DFT results

[r2SCAN] HfSc3K3S8 [R-3m]: mean Bader charge on potassium atoms = 0.82 e, mean Bader charge on scandium atoms = 1.89 e, mean Bader charge on hafnium atoms = 2.28 e, mean Bader charge on sulfur atoms = -1.30 e